Calculated properties

Formula & Space group & Functional & r2SCAN-calculated gap including spin-orbit effects [eV] \\
\hline
Cs$_{2}$KNbPo$_{4}$ & I$\bar{4}$2m & r2SCAN+SOC & 0.73 \\